First-principles data

| Compound | Symmetry | Theory | Remark | Result |
|---|---|---|---|---|
| La2IrGa | No. 11 | r²SCAN | - | B0 60 GPa |
| Ti2SbTe2 | No. 166 | r2SCAN+rVV10 | - | shear modulus μ 24.2 GPa; Young's modulus of elasticity 60.7 GPa; Poisson's ratio σ 0.25; ρ_calc 6.22 g/cm³; inverse volume compressibility 39.3 GPa; Ranganathan–Ostoja-Starzewski anisotropy index 1.1 |
| Cs2Ac2USe6 | No. 12 | r2SCAN+rVV10 shifted to the HSE06 gap | - | calculated excess of the optical onset over the energy gap 0.72 eV; E_onset (direct absorption, α = 10/μm) 3.91 eV; optical absorption coefficient for vertical transitions at a wavelength of 589 nm 0.00 per μm; η_max of an ideal 0.5 μm thick solar cell (direct transitions only) 3.9 % |
| Mo2Fe6P3 | No. 59 | r²SCAN | - | electric field gradient (EFG) Vzz at molybdenum nuclei -2.82 ×10²¹ V/m²; quadrupole asymmetry parameter for molybdenum 0.20; Mo quadrupolar coupling constant CQ (absolute value) 1.50 MHz; frequency of the uppermost Mo NQR line 0.447 MHz |
| AgTaSe3 | No. 63 | HSE06 | - | calculated electronic band gap 0.1 eV |
| Sc2HfZrAs4 | P2/m | r²SCAN | metallic, and in good metals electrons carry most of the heat | Pugh ratio (K/G) 1.61; longitudinal acoustic velocity 5.43 km s⁻¹; transverse elastic wave velocity vt 3.16 km s⁻¹; average speed of sound 3.51 km s⁻¹; Debye temperature TD 384 K; minimum lattice thermal conductivity 0.88 W m⁻¹ K⁻¹ |
| MnP2O7 | No. 14 | r2SCAN+U | - | electric field gradient (EFG) Vzz at manganese nuclei 0.46 ×10²¹ V/m²; quadrupole asymmetry parameter for manganese 0.95; Mn quadrupolar coupling constant CQ (absolute value) 3.70 MHz; frequency of the uppermost Mn NQR line 0.988 MHz |
| Sc2Cu3Ga4 | No. 64 | r²SCAN | - | D(EF) 0.54 per eV per atom |